Simulation summary

PBE+D3(BJ) gives a sheet of SnSSe (space group P3m1) (2 layers) an average nearest-neighbor distance of 2.639 Å, a vertical distance between the top and bottom atoms of 9.093 Å and a mean spacing of neighbouring layers of 6.065 Å.
revPBE+D3(BJ) gives GeSi₂N₄ (space group No. 141) a computed largest gap near EF of 3.209 eV and a computed occupied-unoccupied gap of 3.209 eV.
PBE predicts that the (110) surface of half-Heusler TiPtGe (space group F-43m) (4.2 Å film) has an electron affinity (EA) of 4.15 eV.
PBE predicts that titanium zinc silicide (Ti₂ZnSi) (space group No. 47) has a density of states within about 0.2 eV of the Fermi energy of 0.811 states/eV per atom and a mean Fermi velocity ⟨vF⟩ of 2.862 10⁵ m/s.
PET-MAD-S 1.6 (machine-learned potential) predicts that indium gallium aluminum phosphide (In₂GaAl₂P₅) (space group No. 160) has a bulk modulus K of 73 GPa.
LDA predicts that a (010)-oriented surface of HfZrO₄ (hafnium zirconate) (space group No. 7) (slab thickness = 15.1 Å) (remark: doubtful: it includes the strain energy of another functional's geometry) has a specific surface energy of 2.20 J/m^2.
PBE0@PBE predicts that layered hexagonal aluminium nitride (101̄0) (space group No. 194) (slab thickness = 14.3 Å) has an electron affinity (EA) of 2.02 eV. When AlN (wurtzite, P63mc) is measured, the electron affinity is 1.9 eV (298 K).
revTPSS gives the Ba-Hg-Bi compound Ba₂HgBi₂ (space group No. 72) (remark: doubtful: it includes the strain energy of another functional's geometry) a formation energy of -0.78 eV per atom.
PBEsol gives a neutral molybdenum vacancy defect (Vac_Mo) in Na₂MoO₄ (disodium molybdate) (space group No. 227) (calculated in a cell of 28 atoms) a cell spin magnetic moment of 6 Bohr magnetons and a highest spin moment of any atom of 1.314 Bohr magnetons.
PBEsol predicts that TaNbCS (010) (space group No. 44) (slab thickness = 6.3 Å) has a work function φ of 4.65 eV.
PW91 gives zirconium hafnium titanium oxide (ZrHf₂TiO₈) (space group No. 6) (remark: doubtful: it includes the strain energy of another functional's geometry) an excess enthalpy over a mechanical mixture of Pm ZrTi₃O₈ and Pm ZrHf₃O₈ of 5.891 meV atom⁻¹.
HSE06@PBE gives nitrogen substituting for oxygen (N_O) (next to 2 Si) in GeSi₃O₈ (space group No. 81) (1 of 16 replaced) a computed occupied-unoccupied gap of 2.906 eV, a cell spin magnetic moment of 1 Bohr magnetons and a highest spin moment of any atom of 0.287 Bohr magnetons.
PBE gives LaRe2SiC (space group Cmcm) a V/N of 16.6 Å³ per atom.
LDA gives zincblende SiGe (110) (space group No. 216) (3.9 Å film with H-terminated surfaces) an electron affinity (EA) of 3.02 eV.
PBE+D3(BJ) gives neutral fluorine at an interstitial site (Fᵢ) in 2H-tungsten(IV) selenide (in the selenium-rich limit, using a cell of 24 atoms) an E_form of 0.11 eV.
PBEsol predicts that SiC₃ (space group No. 44) has a Hill shear modulus of 261.4 GPa, an aggregate Young's modulus Y (VRH) of 601.5 GPa, a mixing energy relative to Si and C in the P63/mmc structure of 327.0 meV atom⁻¹, a Voigt-Reuss-Hill Poisson ratio ν_VRH of 0.151, a theoretical Vickers hardness (Hv, empirical model) of 39.47 GPa and a polycrystalline P-wave velocity of 13.87 km/s.